According to r²SCAN, Zn23Sc6Ge in Fm-3m has a number of electrons in occupied 4p states per Ge atom of 3.5 and a band center ε_4p − EF of occupied Ge states of -2.28 eV. According to r²SCAN+U, RbNpS2O8 in P2_1/c has a number of electrons in occupied 3p states per S atom of 1.2, an occupied S 3p band centre relative to the VBM of -8.31 eV, a number of electrons in occupied 2p states per O atom of 4.8 and an occupied O 2p band centre relative to the VBM of -5.04 eV. At the r²SCAN+U level, VZrO4 in P2/c shows a number of electrons in occupied 4d states per Zr atom of 1.7, an occupied Zr 4d band centre relative to the VBM of -4.83 eV, a number of electrons in occupied 3d states per V atom of 2.9, an occupied V 3d band centre relative to the VBM of -3.65 eV, a number of electrons in occupied 2p states per O atom of 4.9 and an occupied O 2p band centre relative to the VBM of -3.95 eV. According to r²SCAN, GaNiCa in P4/nmm has a number of electrons in occupied 3d states per Ni atom of 8.9, a band center ε_3d − EF of occupied Ni states of -1.87 eV, a number of electrons in occupied 4s states per Ga atom of 1.5, a band center ε_4s − EF of occupied Ga states of -6.55 eV, a number of electrons in occupied 4p states per Ga atom of 2.9 and a band center ε_4p − EF of occupied Ga states of -2.32 eV. At the r²SCAN level, Fe2Nb4C in Fd-3m shows a number of electrons in occupied 4d states per Nb atom of 4.2, a band center ε_4d − EF of occupied Nb states of -2.36 eV, a number of electrons in occupied 3d states per Fe atom of 6.6, a band center ε_3d − EF of occupied Fe states of -2.62 eV, a number of electrons in occupied 2p states per C atom of 3.2 and a band center ε_2p − EF of occupied C states of -4.01 eV. At the r²SCAN level, Ac3PN5 in I4/mcm shows a number of electrons in occupied 2p states per N atom of 3.9 and a band center ε_2p − EF of occupied N states of -2.22 eV. At the r²SCAN level, LaSO5H in P2_1/c shows a number of electrons in occupied 3p states per S atom of 1.2, an occupied S 3p band centre relative to the VBM of -6.02 eV, a number of electrons in occupied 2p states per O atom of 4.8 and an occupied O 2p band centre relative to the VBM of -2.49 eV. According to r²SCAN, Au8Cu4Sr in I4/mmm has a number of electrons in occupied 3d states per Cu atom of 9.8, a band center ε_3d − EF of occupied Cu states of -2.56 eV, a number of electrons in occupied 5d states per Au atom of 9.8 and a band center ε_5d − EF of occupied Au states of -4.48 eV. According to r²SCAN, Ni2BiSe3 in P-3m1 has a number of electrons in occupied 4p states per Se atom of 4.5 and a band center ε_4p − EF of occupied Se states of -3.82 eV. According to r²SCAN, NiAsTe in Pmn2_1 has a number of electrons in occupied 5s states per Te atom of 1.9, a band center ε_5s − EF of occupied Te states of -12.13 eV, a number of electrons in occupied 5p states per Te atom of 4.1 and a band center ε_5p − EF of occupied Te states of -4.10 eV. According to r²SCAN+U, Tutton salt Cs2Mn(SO4)2·6H2O has a number of electrons in occupied 3p states per S atom of 1.2, an occupied S 3p band centre relative to the VBM of -6.84 eV, a number of electrons in occupied 2p states per O atom of 5.0 and an occupied O 2p band centre relative to the VBM of -4.24 eV. At the r²SCAN level, Sn2V4CN in P-3m1 shows a number of electrons in occupied 2p states per C atom of 3.3, a band center ε_2p − EF of occupied C states of -4.42 eV, a number of electrons in occupied 2p states per N atom of 4.2 and a band center ε_2p − EF of occupied N states of -5.91 eV. At the r²SCAN level, CaNiRhGa2 in I-4m2 shows a number of electrons in occupied 4p states per Ga atom of 2.5 and a band center ε_4p − EF of occupied Ga states of -2.79 eV. At the r²SCAN level, SrCu2As2 in P4/nmm shows a number of electrons in occupied 3d states per Cu atom of 9.7, a band center ε_3d − EF of occupied Cu states of -3.11 eV, a number of electrons in occupied 4s states per As atom of 1.8, a band center ε_4s − EF of occupied As states of -11.13 eV, a number of electrons in occupied 4p states per As atom of 4.2 and a band center ε_4p − EF of occupied As states of -3.36 eV. At the r²SCAN level, Sn2AuLa in P2_1/m shows a number of electrons in occupied 5d states per La atom of 2.1, a band center ε_5d − EF of occupied La states of -2.76 eV, a number of electrons in occupied 4f states per La atom of 0.2, a band center ε_4f − EF of occupied La states of -1.85 eV, a number of electrons in occupied 5d states per Au atom of 9.6 and a band center ε_5d − EF of occupied Au states of -5.36 eV. At the r²SCAN+rVV10 level, C10H18CaCl2N2O4 in P2_1/c shows a number of electrons in occupied 1s states per H atom of 0.7, an occupied H 1s band centre relative to the VBM of -5.07 eV, a number of electrons in occupied 3p states per Cl atom of 5.7 and an occupied Cl 3p band centre relative to the VBM of -0.44 eV. According to r²SCAN, Ba6Pt2AgAu in R3 has a number of electrons in occupied 5d states per Au atom of 9.9 and a band center ε_5d − EF of occupied Au states of -4.68 eV. According to r²SCAN, Zn2Ru2LaC in P4/mmm has a number of electrons in occupied 3d states per Zn atom of 9.9, a band center ε_3d − EF of occupied Zn states of -7.27 eV, a number of electrons in occupied 2p states per C atom of 3.1 and a band center ε_2p − EF of occupied C states of -4.45 eV. According to r²SCAN, K3Sc2InO6 in C2/m has a number of electrons in occupied 5p states per In atom of 0.7, an occupied In 5p band centre relative to the VBM of -2.44 eV, a number of electrons in occupied 2p states per O atom of 5.1 and an occupied O 2p band centre relative to the VBM of -1.28 eV. At the r²SCAN+U level, Pu2ZnF8 in C2/m shows a number of electrons in occupied 3d states per Zn atom of 9.9, an occupied Zn 3d band centre relative to the VBM of -5.59 eV, a number of electrons in occupied 6d states per Pu atom of 0.9, an occupied Pu 6d band centre relative to the VBM of -6.06 eV, a number of electrons in occupied 5f states per Pu atom of 5.2 and an occupied Pu 5f band centre relative to the VBM of -0.60 eV. At the r²SCAN+rVV10 level, PaIn2Br6 in P2_1/c shows a number of electrons in occupied 5s states per In atom of 2.0, an occupied In 5s band centre relative to the VBM of -3.37 eV, a number of electrons in occupied 5p states per In atom of 0.8, a number of electrons in occupied 6d states per Pa atom of 2.3, a number of electrons in occupied 5f states per Pa atom of 1.8 and an occupied Pa 5f band centre relative to the VBM of -1.33 eV. At the r²SCAN level, Ru4TiBa10O20 in Fmm2 shows a number of electrons in occupied 2p states per O atom of 5.1 and a band center ε_2p − EF of occupied O states of -3.48 eV. At the r²SCAN level, Ru5WTa2B2 in P4/mbm shows a number of electrons in occupied 2p states per B atom of 2.5 and a band center ε_2p − EF of occupied B states of -5.07 eV. According to r²SCAN+rVV10, C5H8F4N2O in C2/c has a number of electrons in occupied 2p states per C atom of 2.8, an occupied C 2p band centre relative to the VBM of -5.03 eV, a number of electrons in occupied 1s states per H atom of 0.7, an occupied H 1s band centre relative to the VBM of -5.28 eV, a number of electrons in occupied 2p states per O atom of 4.4 and an occupied O 2p band centre relative to the VBM of -2.84 eV.